{"compound": "rutile TiO2 with 2 Y for Ti and 1 O vacancy in 8 formula units", "system": "lowest arrangement found, (101) film clamped to the lattice of RuO2, space group P1", "method": "r2SCAN+rVV10", "remark": "not checked against measurements; the rutile cell is partly reconstructed; the film keeps a shear from its dopants' order", "in-plane epitaxial strain applied through basal lattice constant a (positive for tension) [%]": -5.73, "in-plane misfit strain from the c lattice constant (tensile positive) [%]": -0.98}
{"compound": "oxygen-deficient Ga-doped rutile TiO2 (2 Ti-site Ga and 1 O vacancy in 8 f.u.)", "system": "most stable configuration found, (110)-oriented film pseudomorphic on MoO2, P1 symmetry", "method": "DFT-LDA", "remark": "not checked against measurements; for one orientation of the dopants; the film keeps a shear from its dopants' order", "in-plane epitaxial strain applied through basal lattice constant a (positive for tension) [%]": 5.82, "in-plane misfit strain from the c lattice constant (tensile positive) [%]": -6.38}
{"compound": "oxygen-deficient Al-doped rutile TiO2 (2 Ti-site Al and 1 O vacancy in 8 f.u.)", "system": "lowest arrangement found, (110) film strained 50% of the way to the lattice of MoO2, space group Cm", "method": "DFT-LDA", "remark": "not checked against measurements; the film keeps a shear from its dopants' order", "in-plane epitaxial strain applied through basal lattice constant a (positive for tension) [%]": 3.45, "in-plane misfit strain from the c lattice constant (tensile positive) [%]": -2.89}
{"compound": "oxygen-deficient Al-doped rutile TiO2 (2 Ti-site Al and 1 O vacancy in 8 f.u.)", "system": "most stable configuration found, (101)-oriented film pseudomorphic on RuO2, P1 symmetry", "method": "DFT (PBEsol)", "remark": "not checked against measurements; the film keeps a shear from its dopants' order", "in-plane epitaxial strain applied through basal lattice constant a (positive for tension) [%]": -1.80, "in-plane misfit strain from the c lattice constant (tensile positive) [%]": 4.96}